Calculated properties

Compound, Space group, Case, Functional, Remark, Result
4H-silicon carbide, "P63mc, hexagonal", "complex of a Si-on-C antisite and C-site F (SiC–FC), 4H polytype, charge 0, spin 1/2, on the quasi-cubic site of C and the quasi-cubic site of C, about C1 symmetry, nucleus: Si with 4 C at 1.85 to 1.90 Å, 2.97 Å from the atom with the most spin", PBEsol on HSE06 geometries, -, net spin within the atom's Voronoi cell 0.017 electrons
amorphous In-Ga-Zn oxide (In:Ga:Zn = 3:2:1), -, "Ga atom (bonded to 5 O; 3.54 Å from the defect) at an O vacancy (charge 0; the missing O was bonded to 1 In and 2 Ga; nearest metals Ga at 1.5 Å, In at 1.9 Å, Ga at 2.2 Å, Ga at 3.4 Å and Ga at 3.5 Å)", HSE06 on r2SCAN geometries, such values missed their lab check; a learned potential made the glass, ⁷¹Ga quadrupole coupling C_Q (eQV_zz/h) 12.6 MHz
non-crystalline In–Ga–Zn oxide with [In]:[Ga]:[Zn] = 1:3:2, -, "O atom (bonded to 2 Ga and 1 Zn; 2.12 Å from the defect) at an O vacancy holding one H (charge +1; as H on metal; the missing O was bonded to 2 Ga and 1 Zn; nearest metals Ga at 1.8 Å, Zn at 2.0 Å, Ga at 2.8 Å, Zn at 3.3 Å and Ga at 3.5 Å)", r2SCAN, such values missed their lab check; a learned potential made the glass; includes a lasting rearrangement of the glass, C_Q(¹⁷O) 5.15 MHz; EFG asymmetry parameter η 0.26
a-GaZnO (Ga:Zn = 2:1), -, "Zn atom (bonded to 4 O; 2.80 Å from the defect) at an O vacancy (charge +2; the missing O was bonded to 2 Ga and 2 Zn; nearest metals Ga at 2.2 Å, Zn at 2.4 Å, Ga at 2.4 Å, Zn at 2.7 Å and Zn at 2.8 Å)", LAK on r2SCAN geometries, such values missed their lab check; a learned potential made the glass, ⁶⁷Zn quadrupole coupling C_Q (eQV_zz/h) 19.9 MHz
amorphous In-Ga oxide (In:Ga = 1:1), -, "In atom (with a share of the trapped electrons; neighbours O at 2.07, 2.17, 2.32 and 2.45 Å; nearest metal Ga at 2.96 Å; 1.64 Å from the defect) at an O vacancy (charge 0; the missing O was bonded to 3 In and 1 Ga; nearest metals In at 1.6 Å, In at 2.0 Å, Ga at 2.4 Å, In at 2.4 Å and In at 3.7 Å)", r2SCAN ΔSCF, not checked against measurements; a learned potential made the glass, ΔBE(In 3d) relative to the In mean in the defect-free film -0.27 eV
an As vacancy near the interface of Al2O3 on In-terminated InAs(001), -, "2.0 Å into the InAs from interface 1, the upper cation-terminated (001) face of InAs against Al2O3, at a site bonded to 4 In", r2SCAN, one site in one model; one charge is only metastable; a nearby site is lower; a lower state of another sort isn't counted; includes a wider rearrangement of the stack; the defect moves or rebonds away from this site; not converged with the cell's size; the same calculation in HSE06 missed its lab check, (+2/+1) charge transition level above the VBM of InAs -0.12 eV; (+1/-1) charge transition level above the VBM of InAs 0.80 eV
elementary step SiH2Cl2* → SiHCl2* + H* on the Si termination of Mo3Si(110) at 5.9 nm⁻² I precoverage, -, 1.35 nm² cell, r2SCAN+rVV10//rev-vdW-DF2, not checked against measurements; an adsorbed state may be short-lived, reaction energy with each species adsorbed separately 1.04 eV
a-InGaO (In:Ga = 2:1), -, "In atom (bonded to 5 O; 2.63 Å from the defect) at interstitial H (charge -1; as a hydroxyl; nearest metals In at 2.6 Å, In at 2.6 Å, In at 2.8 Å, In at 2.9 Å and In at 3.3 Å)", LAK on r2SCAN geometries, "such values missed their lab check, which had only other elements; a learned potential made the glass; metals trap two of the electrons, and in HSE06 such forms are almost never as stable as charge +1", indium-115 quadrupolar coupling C_Q 336 MHz